With PBEsol, we obtain for La2BiAl3O9 (Cmmm) a calculated energy band gap of 2.98 eV. Calculations on GeBiInTe₄ (#119) with PET-OMAD-S (machine-learned potential) yield a ΔH_f of -0.08 eV/atom. Calculations on Ga3Al3AsP5 (P1) (at 1 GPa) with LDA yield a direction-averaged hole mass m_h (harmonic mean) of 0.261 m_e. Calculations on a freestanding sheet of GeSe (germanium(II) selenide) (-2% biaxial strain in its plane) with PBEsol yield a ΔE vs. the undeformed cell of 8.360 meV/atom and an average in-plane stress (tensile positive) of -1.767 N/m. With PBEsol, we obtain for Mg₂CdZnO₄ (#6) (-2% biaxial strain in the (001) plane) a cell volume per atom of 12.6 Å³/atom. With PET-MAD-S 1.6 (machine-learned potential), we obtain for Zn₂SSe (#166) (remark: without LO-TO splitting) a highest optical phonon frequency at Γ of 241 1/cm. Calculations on In₆PAs₄Sb (#146) (+0.5% uniaxial strain along [1-100]) with PBE yield an average transverse strain of -0.146 %. Calculations on rock-salt titanium(IV) carbide (#225) with LDA yield a DOS at the Fermi level of 0.151 states/eV per atom and an average Fermi velocity of 5.472 10⁵ m/s.